We ran r2SCAN on CsRbThSrS4 (space group P2/m, No. 10) (remark: doubtful) and found that its hole effective mass (harmonic mean over directions) is 0.914 mₑ.
When CuAgAl2Br8 (space group C2, No. 5) is calculated with mBEEF (remark: doubtful), the hole effective mass (harmonic mean over directions) is 6.192 mₑ.
When Ba2SrZr3O9 (space group P3m1, No. 156) is calculated with PBEsol (remark: doubtful), the hole effective mass (harmonic mean over directions) is 1.232 mₑ.
We ran PBEsol on ordered Cs0.5K0.5AgO2 (space group C2, No. 5) (remark: doubtful) and found that its hole effective mass (harmonic mean over directions) is 3.128 mₑ.
When Mg4ZnSe5 (space group I-4m2) is calculated with PBEsol, the hole effective mass (harmonic mean over directions) is 0.493 mₑ, the Hill shear modulus is 16.81 GPa, the aggregate Young's modulus Y (VRH) is 45.40 GPa, the stiffness matrix element C11 is 79.20 GPa and the stiffness matrix element C12 is 27.71 GPa.
When BeInAlSeS3 (space group P1, No. 1) is calculated with r²SCAN+rVV10 (remark: doubtful), the hole effective mass (harmonic mean over directions) is 0.663 mₑ.
We ran r2SCAN on MgPb2Se3 (space group P-3m1) (+2.4% biaxial strain in the (0001) plane) and found that its hole effective mass (harmonic mean over directions) is 0.208 mₑ, its energy difference ΔE with respect to the unstrained lattice is 7.784 meV/atom and its mean in-plane stress (negative in compression) is 1.943 GPa.
When IrSF (space group P3m1) is calculated with LDA, the hole effective mass (harmonic mean over directions) is 1.382 mₑ.
When LuZn2SbSO5 (space group P1, No. 1) is calculated with r2SCAN, the hole effective mass (harmonic mean over directions) is 1.161 mₑ.
When Tl3Ga3S3Te2Se (space group P31m) is calculated with mTASK (remark: doubtful), the hole effective mass (harmonic mean over directions) is 0.304 mₑ.
We ran r2SCAN on BeCdZnS3 (space group Cm, No. 8) and found that its hole effective mass (harmonic mean over directions) is 0.507 mₑ.
When SrGa2Ge2O8 (space group P-3, No. 147) is calculated with r2SCAN (remark: doubtful), the hole effective mass (harmonic mean over directions) is 5.655 mₑ.
We ran PBEsol on Ba3As3P3N8O6 (space group P1, No. 1) (remark: doubtful: the cell isn't fully relaxed) and found that its hole effective mass (harmonic mean over directions) is 1.831 mₑ, its Hill shear modulus is 43.40 GPa, its aggregate Young's modulus Y (VRH) is 110.1 GPa, its highest zone-center phonon frequency of the computed cell is 1145 1/cm, its ΔH_mix relative to Ba3P6N8O6 (P-3) and Ba3As6N8O6 (P-3) is -0.335 meV/atom and its Hill-averaged Poisson ratio is 0.268.
When half-Heusler TaPtGa is calculated with PBEsol (remark: doubtful), the hole effective mass (harmonic mean over directions) is 0.252 mₑ.
When MgHfIrAl (space group F-43m, No. 216) is calculated with PBEsol, the hole effective mass (harmonic mean over directions) is 0.623 mₑ.
When RbK4AgO2Te (space group P4/mmm, No. 123) is calculated with AK13 (remark: doubtful), the hole effective mass (harmonic mean over directions) is 3.560 mₑ.